First-principles data

compound, symmetry, case, theory, remark, result
Ti₂Al₃ (1 0 0), No. 139, thickness t = 8.3 Å, DFT (PBEsol), -, surface energy 1.67 J/m²
La₂GeS₅, No. 55, -, DFT (PBEsol), -, formation energy -1.53 eV per atom
HfTiPd4Al2, P-6m2, -, r²SCAN+D3(BJ), -, volume 16.1 Å³ per atom
PdTl₂Br₂Cl₄, No. 139, "Zn_Tl center, substitution level 1/8", WC, -, substitution energy 0.94 eV
MgPt₂Al, No. 139, "In_Mg center, substitution level 1/8", r²SCAN+SOC, doubtful: it includes the strain energy of another functional's geometry, substitution energy 1.53 eV
Ti₈C₃N₂, No. 12, -, DFT-LDA, -, density of states within about 0.4 eV of the Fermi level 0.482 states/eV per atom
Pt₆CuSb, No. 123, "Co_Pt center (next to 4 Cu and 8 Pt), substitution level 1/24", DFT (r2SCAN), -, substitution energy 0.04 eV
Ta5WMo6, Immm, "(001) surface, 6.8 Å film", hybrid DFT (HSE06), -, calculated band gap 0.00 eV
Sr2Ni2Sn2N, C2/m, "(010) surface, 8.3 Å film", hybrid DFT (HSE06), -, calculated band gap 0.00 eV
Ga3AlSeTe5, Cm, "Sb substituting for Se, 1 in 5", DFT-LDA, -, net spin moment of the cell 0.980 μB; largest spin moment on one atom 0.560 μB
Cu4Cd2Si2Te5S3, P1, -, DFT (r2SCAN), -, energy of mixing from Cu2CdSiS4 and Cu2CdSiTe4 in the Pmn21 structure 45.08 meV/atom
ScZrZn₂, No. 225, -, DFT (PBEsol), -, formation energy -0.32 eV per atom